When Sn2Ge2Te3Se [#6] is calculated with rev-vdW-DF2, the energy relative to the composition-weighted average of SnGeSe2 and SnGeTe2 in their Pmn21 forms is 16.36 meV atom⁻¹. We ran DFT (LDA) on SnGeTeSe [#6] and found that its energy relative to the composition-weighted average of SnGeSe2 and SnGeTe2 in their Pmn21 forms is 18.07 meV atom⁻¹.